DFT results

ZrTa3N4(100) surface (Pm-3m, no. 221)
functional: PBEsol
surface energy: 1.40 J/m2